- GaPtZr₄ (space group P4/mcc, tetragonal): DFT (r2SCAN) electron occupation of the 4p subshell per gallium atom 2.5, centroid of the occupied Ga 4p PDOS (E_F = 0) -2.11 eV
- Ge₈PdY₄ (space group Pmm2, orthorhombic): DFT (r2SCAN) electron occupation of the 4p subshell per germanium atom 2.8, centroid of the occupied Ge 4p PDOS (E_F = 0) -2.77 eV
- CoIn2Te4 (space group I-42m): r2SCAN+rVV10 electron occupation of the 3d subshell per cobalt atom 7.6, occupied Co 3d band center relative to the valence band maximum -2.41 eV, electron occupation of the 5s subshell per indium atom 1.1, occupied In 5s band center relative to the valence band maximum -5.85 eV, electron occupation of the 5p subshell per indium atom 1.7, electron occupation of the 5s subshell per tellurium atom 1.7
- CaNi4In6 (space group I-42m): DFT (r2SCAN) electron occupation of the 3d subshell per nickel atom 8.9, centroid of the occupied Ni 3d PDOS (E_F = 0) -1.66 eV, electron occupation of the 5s subshell per indium atom 1.3, centroid of the occupied In 5s PDOS (E_F = 0) -5.36 eV, electron occupation of the 5p subshell per indium atom 2.2, centroid of the occupied In 5p PDOS (E_F = 0) -2.91 eV
- AcNa₃O₃ (space group Pm3̄m, cubic): DFT (r2SCAN) electron occupation of the 6d subshell per actinium atom 1.4, occupied Ac 6d band center relative to the valence band maximum -2.15 eV, electron occupation of the 5f subshell per actinium atom 0.6, occupied Ac 5f band center relative to the valence band maximum -1.50 eV, electron occupation of the 2p subshell per oxygen atom 5.0, occupied O 2p band center relative to the valence band maximum -1.53 eV
- LaRhZn (space group C2/m, monoclinic): DFT (r2SCAN) electron occupation of the 5d subshell per lanthanum atom 2.3, centroid of the occupied La 5d PDOS (E_F = 0) -2.31 eV, electron occupation of the 4f subshell per lanthanum atom 0.2, centroid of the occupied La 4f PDOS (E_F = 0) -1.83 eV, electron occupation of the 4d subshell per rhodium atom 8.5, centroid of the occupied Rh 4d PDOS (E_F = 0) -2.34 eV
- Hf2FeIr2CuGa2 (space group P-4m2): DFT (r2SCAN) electron occupation of the 3d subshell per copper atom 9.7, centroid of the occupied Cu 3d PDOS (E_F = 0) -3.54 eV, electron occupation of the 4s subshell per gallium atom 1.1, centroid of the occupied Ga 4s PDOS (E_F = 0) -7.61 eV, electron occupation of the 4p subshell per gallium atom 2.5, centroid of the occupied Ga 4p PDOS (E_F = 0) -3.78 eV
- Nb4InB2S (space group P-6m2): DFT (r2SCAN) electron occupation of the 4d subshell per niobium atom 4.1, centroid of the occupied Nb 4d PDOS (E_F = 0) -3.10 eV, electron occupation of the 5s subshell per indium atom 1.1, centroid of the occupied In 5s PDOS (E_F = 0) -5.61 eV, electron occupation of the 5p subshell per indium atom 2.1, centroid of the occupied In 5p PDOS (E_F = 0) -2.81 eV
- Co₂Ga₅La (space group Immm, orthorhombic): DFT (r2SCAN) electron occupation of the 5d subshell per lanthanum atom 2.1, centroid of the occupied La 5d PDOS (E_F = 0) -2.45 eV, electron occupation of the 4f subshell per lanthanum atom 0.2, centroid of the occupied La 4f PDOS (E_F = 0) -1.41 eV, electron occupation of the 3d subshell per cobalt atom 8.0, centroid of the occupied Co 3d PDOS (E_F = 0) -1.54 eV
- GaMnRhRu (space group F4̄3m, cubic): DFT (r2SCAN) electron occupation of the 4s subshell per gallium atom 1.2, centroid of the occupied Ga 4s PDOS (E_F = 0) -7.30 eV, electron occupation of the 4p subshell per gallium atom 2.3, centroid of the occupied Ga 4p PDOS (E_F = 0) -3.80 eV
- AuGa₅La (space group P4/mmm, tetragonal): DFT (r2SCAN) electron occupation of the 4s subshell per gallium atom 1.2, centroid of the occupied Ga 4s PDOS (E_F = 0) -6.04 eV, electron occupation of the 4p subshell per gallium atom 1.8, centroid of the occupied Ga 4p PDOS (E_F = 0) -3.39 eV
- MgPdPtCu (space group F-43m): DFT (r2SCAN) electron occupation of the 4d subshell per palladium atom 9.6, centroid of the occupied Pd 4d PDOS (E_F = 0) -2.94 eV, electron occupation of the 5d subshell per platinum atom 9.4, centroid of the occupied Pt 5d PDOS (E_F = 0) -3.05 eV, electron occupation of the 3d subshell per copper atom 9.8, centroid of the occupied Cu 3d PDOS (E_F = 0) -2.23 eV
- YIr2Si2 (space group P4/nmm): DFT (r2SCAN) electron occupation of the 4d subshell per yttrium atom 2.1, centroid of the occupied Y 4d PDOS (E_F = 0) -2.98 eV, electron occupation of the 5d subshell per iridium atom 8.1, centroid of the occupied Ir 5d PDOS (E_F = 0) -3.51 eV, electron occupation of the 3p subshell per silicon atom 2.8, centroid of the occupied Si 3p PDOS (E_F = 0) -4.34 eV
- B₆Nb₃V₂ (space group Cmmm, orthorhombic): DFT (r2SCAN) electron occupation of the 4d subshell per niobium atom 4.1, centroid of the occupied Nb 4d PDOS (E_F = 0) -3.72 eV, electron occupation of the 3d subshell per vanadium atom 3.8, centroid of the occupied V 3d PDOS (E_F = 0) -2.36 eV, electron occupation of the 2p subshell per boron atom 2.5, centroid of the occupied B 2p PDOS (E_F = 0) -5.00 eV
- InIBr (space group C2): r2SCAN+rVV10 electron occupation of the 5s subshell per indium atom 1.5, occupied In 5s band center relative to the valence band maximum -3.73 eV, electron occupation of the 5p subshell per indium atom 1.2, electron occupation of the 5p subshell per iodine atom 5.2, occupied I 5p band center relative to the valence band maximum -1.95 eV, electron occupation of the 4p subshell per bromine atom 5.3
- Bi₂PZr₆ (space group P6̄2m, hexagonal): DFT (r2SCAN) electron occupation of the 4d subshell per zirconium atom 3.2, centroid of the occupied Zr 4d PDOS (E_F = 0) -1.98 eV, electron occupation of the 6s subshell per bismuth atom 1.6, centroid of the occupied Bi 6s PDOS (E_F = 0) -12.02 eV, electron occupation of the 6p subshell per bismuth atom 3.6, centroid of the occupied Bi 6p PDOS (E_F = 0) -3.77 eV